Calculations on AlGaBr6 (Fm-3m) with HSE yield a computed band-gap energy of 0.00 eV.
With GGA-PBEsol, we obtain for CeIrGe3 (cerium iridium germanide) (I4mm) a cell length a of 4.371 Å, a unit-cell edge length c of 9.962 Å, a density of 9.601 g/cm³ and an average nearest-neighbor distance of 2.556 Å. When it is measured, a = 4.409 Å (BaNiSn3 type).